{"formula": "orthorhombic Al2 As1 Ga1 Sb2", "sg": "Imm2", "xc": "rSCAN", "calculated VBM–CBM gap [eV]": 0.80}